When monoclinic La-Co-Sn compound La4Co2Sn (Cc, No. 9) is calculated with r2SCAN meta-GGA, the Drude plasma energy ħΩ_p is 0.96 eV, the root-mean-square Fermi velocity is 1.53 ×10⁵ m/s, the ρ_0λ product is 88.5 ×10⁻¹⁶ Ω m², the smallest intraband plasma frequency is 0.93 eV, the max. plasma freq. is 1.01 eV and the product of resistivity and electron mean free path along the most favourable axis is 79.2 ×10⁻¹⁶ Ω m². We ran r2SCAN meta-GGA on hexagonal Sc-Au-Bi compound Sc6AuBi2 (P-62m, No. 189) and found that its mean atoms-in-molecules (AIM) charge on Sc is 1.30 e, its mean atoms-in-molecules (AIM) charge on Au is -3.40 e and its mean atoms-in-molecules (AIM) charge on Bi is -2.21 e. We ran r2SCAN meta-GGA on orthorhombic Zn-Ga-Sn compound ZnGa2Sn (Cmcm, No. 63) and found that its occupation n_3d per Zn atom is 9.9, its normalized first moment of the occupied Zn 3d projected density of states about E_F is -7.75 eV, its occupation n_4s per Ga atom is 1.4, its normalized first moment of the occupied Ga 4s projected density of states about E_F is -5.76 eV, its occupation n_4p per Ga atom is 2.2 and its normalized first moment of the occupied Ga 4p projected density of states about E_F is -3.93 eV. When rhombohedral nickel cobalt palladium telluride (Ni2CoPdTe6) (R3, No. 146) is calculated with r2SCAN meta-GGA, the minimum Co–Te interatomic distance is 2.56 Å, the minimum Ni–Te interatomic distance is 2.58 Å and the minimum Pd–Te interatomic distance is 2.70 Å. We ran r²SCAN shifted to the HSE06 gap on Bi2W3O10(TeO3)2 (C2/c) and found that its refractive index n (λ → ∞) is 2.27, its electronic dielectric constant is 5.13, its real part of the complex refractive index at 589 nm is 2.35, its static electronic birefringence is 0.070, its birefringence Δn at 589 nm is 0.083 and its Abbe number (ν_d) is 20. We ran r2SCAN meta-GGA on Ti2MnCoIr2Ga2 (P-4m2) and found that its ΔE_f is -0.69 eV/atom. We ran r2SCAN meta-GGA on orthorhombic V-Cr-Fe compound V3CrFe2 (Cmmm, No. 65) and found that its saturation magnetisation μ_0M_s is 0.18 T and its spin polarization at the Fermi level is 23 %. We ran r²SCAN+U on Ca3W2Si3O12 (Ia-3d) and found that its principal component of the electric field gradient at the calcium site is -3.17 ×10²¹ V/m², its asymmetry parameter of the electric field gradient at Ca is 0.49, its Ca quadrupolar coupling constant C_Q (absolute value) is 3.13 MHz, its highest ν_NQR(Ca) is 0.654 MHz, its principal component of the electric field gradient at the tungsten site is 6.42 ×10²¹ V/m² and its asymmetry parameter of the electric field gradient at W is 0.00. We ran r2SCAN meta-GGA on orthorhombic sodium strontium phosphide (Na4Sr3P4) (Immm, No. 71) and found that its mean atomic volume is 24.0 Å^3/atom. We ran r2SCAN meta-GGA on tetragonal Y-Ga-Al compound YGa5Al (P4/mmm, No. 123) and found that its mean atomic volume is 19.2 Å^3/atom. We ran r2SCAN meta-GGA on monoclinic Ni-Pt-Cu compound Ni2Pt4Cu3 (C2/m, No. 12) and found that its mean atoms-in-molecules (AIM) charge on Ni is 0.42 e, its mean atoms-in-molecules (AIM) charge on Pt is -0.45 e and its mean atoms-in-molecules (AIM) charge on Cu is 0.32 e. When triclinic palladium indium fluoride (PdInF6) (P-1, No. 2) is calculated with r²SCAN shifted to the HSE06 gap, the principal refractive index at 589 nm (58° from b) is 1.69, the refractive index n at 33° from [100] (λ = 589 nm) is 1.75 and the refractive index (589 nm, 43° from c) is 1.79. When monoclinic Ag2SeS (Cm, No. 8) is calculated with r2SCAN meta-GGA (remark: elastically unstable), the C11 is 46.8 GPa, the C12 is 31.1 GPa, the C13 is 33.4 GPa, the C22 is 107 GPa, the C23 is 58.7 GPa and the C33 is 79.3 GPa. We ran r2SCAN meta-GGA on monoclinic Ag-Au-Zn compound Ag2Au3Zn4 (C2/m, No. 12) and found that its orbital-resolved DOS at E_F for Ag 4d (eV⁻¹ per Ag atom) is 0.036, its orbital-resolved DOS at E_F for Au 5d (eV⁻¹ per Au atom) is 0.061 and its orbital-resolved DOS at E_F for Zn 3d (eV⁻¹ per Zn atom) is 0.005. We ran r2SCAN meta-GGA on orthorhombic Y4SnGeC (Cmcm, No. 63) and found that its R(450 nm) is 39 %, its R(550 nm) is 48 %, its R(633 nm) is 47 % and its R(650 nm) is 47 %. When tetragonal HgAl2Po4 (I-4, No. 82) is calculated with r²SCAN+rVV10, the minimum Al–Po interatomic distance is 2.73 Å and the minimum Hg–Po interatomic distance is 2.92 Å.